{"compound": "rutile SnO2", "space_group": "P42/mnm", "method": "DFT-PBE", "volumetric mass density [g/cc]": 6.611, "mean nearest-neighbour distance [Å]": 2.092, "unit-cell parameter a [Å]": 4.832, "c [Å]": 3.243, "minimum distance from Sn to any other atom [Å]": 2.092, "experiment": "density 7 g/cm³ (288 to 298 K), a = 4.737, c = 3.186 Å (rutile, 298 K)"}
{"compound": "tetragonal Co6PbSb", "space_group": "P4/mmm, #123", "method": "DFT-PBE", "volumetric mass density [g/cc]": 10.73, "mean nearest-neighbour distance [Å]": 2.621, "unit-cell parameter a [Å]": 3.751, "c [Å]": 7.503, "average distance from the Co site to its 12 nearest neighbors [Å]": 2.653}
{"compound": "rhombohedral Pb7S4Se3", "space_group": "R3m, #160", "method": "DFT-PBEsol", "volumetric mass density [g/cc]": 8.048, "mean nearest-neighbour distance [Å]": 2.978, "unit-cell parameter a [Å]": 4.230, "c [Å]": 72.52}
{"compound": "tetragonal Pt2CoNiAl4", "space_group": "P4/mmm, #123", "method": "DFT-PBEsol", "volumetric mass density [g/cc]": 9.831, "mean nearest-neighbour distance [Å]": 2.576, "unit-cell parameter a [Å]": 5.602, "c [Å]": 3.314, "average distance from the Pt site to its 8 nearest neighbors [Å]": 2.582}